Within DFT-HSE06, Y4N2Br3Cl3 (space group Cm, #8) (remark: doubtful: it includes the strain energy of another functional's geometry) is found to have an excess enthalpy over a mechanical mixture of C2/m Y2NCl3 and C2/m Y2NBr3 of -0.245 meV atom⁻¹.